{"formula": "triclinic PdS₂Cl₆", "sg": "P1̄", "case": "at 1 gigapascals", "xc": "HSE06+D3", "longest Cl bond length in the first coordination shell [angstrom]": 2.295, "relative volume variation [%]": -7.681}
{"formula": "monoclinic PbN₃Cl", "sg": "P2₁/m", "case": "+0.8% strain applied along the [001] axis", "xc": "r2SCAN meta-GGA", "longest Cl bond length in the first coordination shell [angstrom]": 3.534, "average transverse strain [%]": -0.242}
{"formula": "triclinic Na₃InI₂Cl₄", "sg": "P1̄", "case": "under biaxial strain of +3% in the (001) plane", "xc": "HSE06 hybrid DFT", "remark": "doubtful: two programs disagree under PBEsol", "longest Cl bond length in the first coordination shell [angstrom]": 3.171}
{"formula": "monoclinic K₂HOCl", "sg": "P2₁/m", "case": "+2% strain applied along the [001] axis", "xc": "r2SCAN meta-GGA", "longest Cl bond length in the first coordination shell [angstrom]": 3.641, "average transverse strain [%]": -0.513}